DFT results

Task: estimate the HSE06 result for a $\mathrm{V_{Hg}}$ center in ordered Hg$_{0.5}$Cd$_{0.5}$Te$_{0.5}$Se$_{0.5}$ [R3m].
Answer: transition level above valence band (0/-2) 0.22 eV and transition level below conduction band (0/-2) 0.18 eV

Q: What does r2SCAN with spin–orbit coupling give for CuNi$_9$Pt$_2$ [P4/mmm]?
A: The orbital moments (spins along c, Pt) is 0.115 μB and the orbital moments (spins along a, Pt) is 0.118 μB.

Q: What does r2SCAN give for LaPd$_2$SbSn [P4/nmm]?
A: The elastic constant (C44) is 26.5 GPa.

Q: What does r2SCAN give for NiPt$_2$Sc [I4/mmm]?
A: The quadrupole coupling size (Ni) is 37.0 MHz, the highest NQR line (Ni) is 19.9 MHz, the field gradient Vzz (Pt) is 21.5 ×10²¹ V/m² and the field gradient's asymmetry (Pt) is 0.09.